Simulation summary

When zirconium on the aluminum site complexed with a nitrogen interstitial in AlN (charge +1, spin 1/2, about C1 symmetry) is calculated with hybrid DFT (HSE06), the total spin-up minus spin-down population of the Al atoms is 0.06 electrons, the total spin-up minus spin-down population of the N atoms is 0.95 electrons and the total spin-up minus spin-down population of the Zr atoms is -0.01 electrons. We ran DD-PBE0 on HSE06 geometries on Al on Si's site next to B on Si's site in HfSiO4 in I41/amd (charge -1, spin 1/2, about Cs symmetry) and found that its total spin-up minus spin-down population of the Al atoms is 0.00 electrons, its total spin-up minus spin-down population of the B atoms is -0.01 electrons, its total spin-up minus spin-down population of the Hf atoms is -0.02 electrons, its total spin-up minus spin-down population of the O atoms is 1.03 electrons and its total spin-up minus spin-down population of the Si atoms is 0.00 electrons. When iridium on the aluminum site in corundum (Al<sub>2</sub>O<sub>3</sub>) (charge +1, spin 1/2, about C3 symmetry) is calculated with r2SCAN on HSE06 geometries, the total spin-up minus spin-down population of the Al atoms is 0.01 electrons, the total spin-up minus spin-down population of the Ir atoms is 0.67 electrons and the total spin-up minus spin-down population of the O atoms is 0.32 electrons.